PtMg2Si (space group P63/mmc, No. 194)
functional: DFT (PBE)
formation energy: -0.44 eV per atom

VZrSb (space group I4/mmm, No. 139)
functional: DFT (PBEsol)
volume: 19.0 Å³ per atom

TiMn5N4 (space group P4/mmm, No. 123)
functional: r2SCAN meta-GGA
calculated band gap: 0.00 eV

GdLa2O4Br (space group P4/mmm, No. 123)
functional: r2SCAN+rVV10
remark: the magnetic order is undecided
largest atomic moment: 6.90 μB
magnetisation: 0.00 T
lead of parallel spins over the best other order: -0.3 meV per magnetic atom

Zr3Hf3N (space group P31m, No. 157)
functional: r2SCAN meta-GGA
formation energy: -0.58 eV per atom

SnMn (space group P63/mmc, No. 194)
functional: DFT (PBE)
volume: 20.1 Å³ per atom

Ta2AlFeO8 (space group P2/m, No. 10)
functional: r2SCAN+U
largest atomic moment: 4.02 μB
magnetisation: 0.00 T
lead of parallel spins over the best other order: -2 meV per magnetic atom

Cu2YBS4 (space group I-42m, No. 121)
functional: DFT (PBE)
formation energy: -0.82 eV per atom